Calculated properties

At the mBEEF level, substitutional Mn on the Co site (MnCo) in C2 Co2 Sr1 (I4/mmm) (1 in 10) (remark: doubtful: it includes the strain energy of another functional's geometry) shows a substitution energy of 0.12 eV.
According to MACE-MPA-0 (machine-learned potential), a neutral vacancy on the Sn sublattice (VSn) in Br1 Cl1 Sn1 (Pnma) (24-atom cell, from the pure elements) (remark: doubtful: it includes the strain energy of another functional's geometry) has a formation energy of 2.38 eV.
According to TM, a neutral Sn self-interstitial (Snᵢ) in Ca1 N1 Sn1 Y2 (P4/mmm) (30-atom cell) has a density of states within about 0.4 eV of the Fermi level of 0.362 states/eV per atom.
According to GGA-PBEsol, the (110) surface of Pt4Ni (I4/m) (4.3 Å film) has a density of states within about 0.2 eV of the Fermi level of 2.004 states/eV per atom and a largest spin moment on one atom of 0.000 μB.
At the SCAN+rVV10 level, Te6 Ti2 Zr1 (P-31m) shows a calculated band gap of 0.00 eV.
At the GGA-PBEsol level, the Fe3 Mn1 (100) surface (I4/mmm) (3.4 Å film) (remark: doubtful) shows a surface energy of 3.23 J/m².
At the r²SCAN level, the Cu2 Ge1 S3 (010) surface (Imm2) (16.5 Å film) shows an electron affinity of 4.74 eV.
At the LDA level, Cs1 Nd1 S2 (R-3m) shows a net magnetic moment of 0.75 μB per atom.
According to PBEsol+D3, Cu3 Na3 P2 S4 Se4 (P1) has a calculated band gap of 1.42 eV.
At the r2SCAN+D3(BJ) level, ordered In₀.₈₇₅Ga₀.₁₂₅Se (R3m) shows a mean electron effective mass of 0.12 electron masses.
At the HSE level, substitutional In on the Te site (InTe) in F3 K1 O1 Te1 (P2₁) (25% In) (remark: doubtful) shows a calculated widest gap near the Fermi level of 3.550 eV.
According to mTASK, Lu4 O2 S2 Te3 (C2) has a calculated band gap of 1.70 eV.
According to r2SCAN+SOC, the (0001) surface of Pt7Ag2 (P-31m) (6.9 Å film) has a work function of 5.69 eV.
According to PBEsol+DMFT, Ba1 Co1 O3 (Cmcm) has a largest lasting moment of a d shell in the paramagnet of 1.092 μB, a largest instantaneous moment of a d shell of 1.671 μB and a mass enhancement of the quasiparticles of 4.084.
At the r²SCAN level, substitutional Mg on the Mn site (MgMn) in Mn1 Pt3 Si4 Y2 (P-4m2) (1 in 4) shows a density of states within about 0.4 eV of the Fermi level of 0.352 states/eV per atom, a spin polarisation near the Fermi level of 2.37 %, a net spin moment of the cell of 10.62 μB and a largest spin moment on one atom of 3.694 μB.
According to rMS-RPBEl, Ir1 Ti3 (Fm-3m) has a density of states within about 0.2 eV of the Fermi level of 1.519 states/eV per atom and a mean Fermi velocity of 3.091 10⁵ m/s.
According to sX-LDA, the ordered Mg₀.₅Hg₀.₅S (010) surface (Cm) (8.2 Å film) has an ionization potential of 6.78 eV.
At the GGA-PBEsol level, Bi1 S1 Sc4 Te2 (Pmmm) shows a formation energy of -1.20 eV per atom.
According to HSE, a neutral Ba self-interstitial (Baᵢ) in Ba1 Ca1 Fe1 O6 Sr1 (F-43m) (30-atom cell) has a net spin moment of the cell of 10 μB and a largest spin moment on one atom of 2.672 μB.
At the r2SCAN+SOC level, the (100) surface of SrScPt2Zn (I-4m2) (10.4 Å film) (remark: doubtful: it includes the strain energy of another functional's geometry) shows a surface energy of 1.14 J/m².
According to BLYP, substitutional Pt on the Ni site (PtNi) in Ni₂SiO₄ spinel (1 in 8) (remark: doubtful: it includes the strain energy of another functional's geometry) has a substitution energy of 3.30 eV.
According to HSE, the Al1 Lu1 Pt1 (010) surface (Pnma) (8.7 Å film) has a work function of 4.14 eV.
According to r2SCAN+rVV10, a neutral Cr vacancy in Hf2WCr3 (R-3m) (24-atom cell) has a density of states within about 0.4 eV of the Fermi level of 0.848 states/eV per atom.
According to HSE, a neutral Pd vacancy in BaPdTe (P63/mmc) (24-atom cell) has a calculated widest gap near the Fermi level of 0.803 eV and a calculated gap between filled and empty levels of 0.803 eV.